DFT results

cubic MgZrPd2 (Fm-3m)
functional: EAM (force field)
volume: 18.3 Å³/atom

rhombohedral TiNb3CN3 (R3m)
functional: r²SCAN
density of states within about 0.2 eV of the Fermi level: 0.338 states/eV per atom

monoclinic Ag2HgSiSeTe3 (Cm)
functional: PET-MAD-S 1.6+D3(BJ) (machine-learned potential)
formation energy: -0.15 eV/atom

CuAgMgSiSe2Te2 (C2)
functional: GGA-PBEsol
hole mass (harmonic mean over directions): 0.224 m_e

CrCo2PdN (P4/mmm)
functional: LAK
magnetic moment: 1.46 μB/atom

tetragonal Ag2MnGeS4 (I-4), spins 120° spiral
functional: rVV10
theoretical band gap: 0.57 eV

triclinic Li7Nb12S24 (P-1)
functional: HSE
formation energy: -1.39 eV/atom

triclinic tellurium monoiodide (P-1)
functional: rev-vdW-DF2
remark: doubtful: it relaxed to a cell whose proportions differ from the given one's by over 8%
hole mass (harmonic mean over directions): 0.809 m_e

orthorhombic CrTiF5 (Immm)
functional: GGA-PBEsol
volume: 13.7 Å³/atom

rhombohedral Ti2InN (R3m)
functional: HSE
theoretical band gap: 0.00 eV
experiment: Ti2InN (Cr2AlC type, P63/mmc): band gap 0 eV (a metal, no gap)

CaAgS2 (P4/mmm)
functional: SevenNet-l3i5 (machine-learned potential)
bulk modulus: 70 GPa

CoCr2SnO6 (R3)
functional: BEEF-vdW
magnetic moment: 0.30 μB/atom

tetragonal selenium trioxide (P-42_1c)
functional: r2SCAN+D3(BJ)
theoretical band gap: 3.07 eV

RbGeBi (P63mc)
functional: SCAN
volume: 36.2 Å³/atom

orthorhombic CaPdCu (Imma)
functional: SevenNet-0 (machine-learned potential)
shear modulus (Hill average): 20.86 GPa
Young's modulus (Hill average): 57.78 GPa
Poisson's ratio (Hill average): 0.385
longitudinal speed of sound in a polycrystal: 4.173 km/s
transverse speed of sound in a polycrystal: 1.805 km/s
elastic Debye temperature: 231.0 K

tetragonal Sr4Zr3O10 (I4/mmm), +2% uniaxial strain along [100]
functional: SCAN
electron effective mass: 0.54 m_e

orthorhombic Ga4Al4P5As3 (Pmm2)
functional: GFN1-xTB (tight binding)
lowest optical phonon at the zone centre (negative if imaginary): 53.62 cm⁻¹

tetragonal MnFeSi4 (P4/mmm)
functional: WC
magnetic moment: 0.06 μB/atom

orthorhombic Sc3Mn2IrSnGe2 (Amm2), +3% uniaxial strain along [010]
functional: r²SCAN
magnetic moment: 0.78 μB/atom

orthorhombic In2TeSe (Fmmm), -1.5% biaxial strain in the (010) plane
functional: MACE-MPA-0 (machine-learned potential)
volume: 31.5 Å³/atom

hexagonal HoFe3B2 (P6/mmm)
functional: r²SCAN
remark: doubtful: a reported test of magnetic order or of stability may not show what is said of it
magnetic moment: 1.45 μB/atom

tetragonal ytterbium niobate (I4_1/amd)
functional: GGA-PBEsol
lowest optical phonon at the zone centre (negative if imaginary): 75.16 cm⁻¹

trigonal RuCu3Al6 (P3m1)
functional: PET-OMat-S (machine-learned potential)
remark: without LO-TO splitting
highest zone-center phonon: 375 cm-1

orthorhombic Cs2PdSe2 (Immm)
functional: HLE17
hole mass (harmonic mean over directions): 1.835 m_e